Computed values

| formula | space group | theory | gap slope with pressure [meV/GPa] | calculated gap slope with log volume [eV] | calculated least direct gap slope with log volume [eV] | log moment slope with log volume | hydrostatic bulk modulus [GPa] |
|---|---|---|---|---|---|---|---|
| LaPtO3 | Pbcm, no. 57 | r2SCAN | -5.0 | 0.56 | 0.49 | 0.23 | 112 |